First-principles data

Ag4Al7 [C2/m], neutral Al vacancy by r²SCAN -> vacancy-induced change in total magnetic moment 0.00 μB
RhNi₂Hf [P4/mmm], neutral missing hafnium atom (v(Hf)) by r²SCAN -> vacancy-induced change in total magnetic moment 2.79 μB
AlSiTe₃ [P3̄1m], neutral missing tellurium atom (v(Te)) by r²SCAN -> vacancy-induced change in total magnetic moment 0.00 μB
germanium(IV) selenide [Fdd2], neutral missing germanium atom (v(Ge)) by r2SCAN+rVV10 -> vacancy-induced change in total magnetic moment 0.00 μB
spinel Sc₂CdS₄, neutral missing cadmium atom (v(Cd)) by r²SCAN -> vacancy-induced change in total magnetic moment 0.00 μB
Rh₃Cr₂ [Cmcm], neutral missing rhodium atom (v(Rh)) by r2SCAN+rVV10 -> vacancy-induced change in total magnetic moment 0.01 μB
HfAg₂Rb₂S₄ [C222], neutral missing sulfur atom (v(S)) by r2SCAN+rVV10 -> vacancy-induced change in total magnetic moment 0.00 μB
Ti₅GeN₄ [P6₃/mmc], neutral missing germanium atom (v(Ge)) by r²SCAN -> vacancy-induced change in total magnetic moment 0.00 μB
Ir₂Co [Immm], neutral missing iridium atom (v(Ir)) by r²SCAN -> vacancy-induced change in total magnetic moment 1.55 μB
IrSrTeO₆ [P312], neutral missing oxygen atom (v(O)) by r²SCAN -> vacancy-induced change in total magnetic moment 0.00 μB
Pd₄As₃Se₅ [R3], neutral missing selenium atom (v(Se)) by r²SCAN -> vacancy-induced change in total magnetic moment 0.00 μB
SnAlAgTe₄ [I4̄], neutral missing tellurium atom (v(Te)) by r2SCAN+rVV10 -> vacancy-induced change in total magnetic moment 0.00 μB
Nb₂ScO₆ [P2₁/c], neutral missing oxygen atom (v(O)) by r²SCAN -> vacancy-induced change in total magnetic moment -4.98 μB
Hg2ZnTe3 [Cc], neutral Zn vacancy by r²SCAN -> vacancy-induced change in total magnetic moment 0.00 μB
Sc11Ge10 [I4/mmm], neutral Sc vacancy by r²SCAN -> vacancy-induced change in total magnetic moment 0.00 μB
Ag₃PTe₄ [Pmn2₁], neutral missing silver atom (v(Ag)) by r²SCAN -> vacancy-induced change in total magnetic moment 0.00 μB
Pt₅Ba₈ [Amm2], neutral missing barium atom (v(Ba)) by r²SCAN -> vacancy-induced change in total magnetic moment 0.00 μB
MgBi₄Te₇ [P3̄m1], neutral missing tellurium atom (v(Te)) by r2SCAN+rVV10 -> vacancy-induced change in total magnetic moment 0.00 μB
LiInSiSe4 [I-4], neutral Se vacancy by r2SCAN+rVV10 -> vacancy-induced change in total magnetic moment 0.00 μB
Zr6Pd7Al16 [Fm-3m], neutral Pd vacancy by r²SCAN -> vacancy-induced change in total magnetic moment 0.00 μB
TiLi₂N₂ [P3̄m1], neutral missing nitrogen atom (v(N)) by r²SCAN -> vacancy-induced change in total magnetic moment 0.00 μB
bismuth diselenide [C2/m], neutral missing selenium atom (v(Se)) by HSE06+D3 -> vacancy-induced change in total magnetic moment 0.00 μB
Ni₂SrGe [P6₃/mmc], neutral missing nickel atom (v(Ni)) by r²SCAN -> vacancy-induced change in total magnetic moment 0.00 μB
Sr2RuNbO6 [P21/c], neutral O vacancy by r²SCAN -> vacancy-induced change in total magnetic moment 0.00 μB
ZnNaP [P4/nmm], neutral missing zinc atom (v(Zn)) by r²SCAN -> vacancy-induced change in total magnetic moment 0.00 μB
Bi₂GeS₄ [R3̄m], neutral missing sulfur atom (v(S)) by HSE06+D3 -> vacancy-induced change in total magnetic moment 0.00 μB
GaSe₂ [P1̄], neutral missing selenium atom (v(Se)) by r2SCAN+D4 -> vacancy-induced change in total magnetic moment 0.00 μB
NiZnO₂ [R3̄m], neutral missing oxygen atom (v(O)) by r2SCAN+U -> vacancy-induced change in total magnetic moment 0.00 μB
ordered In₀.₅Al₀.₅Sb [P4̄m2], neutral missing indium atom (v(In)) by r²SCAN -> vacancy-induced change in total magnetic moment 1.85 μB
GaNb3O9 [Pmc21], neutral O vacancy by r²SCAN -> vacancy-induced change in total magnetic moment 0.05 μB
AgCu₄Sm [F4̄3m], neutral missing copper atom (v(Cu)) by r²SCAN (remark: 4f moments left out) -> vacancy-induced change in total magnetic moment 0.00 μB
Cu3TaTeS3 [R3m], neutral Te vacancy by HSE -> vacancy-induced change in total magnetic moment 0.00 μB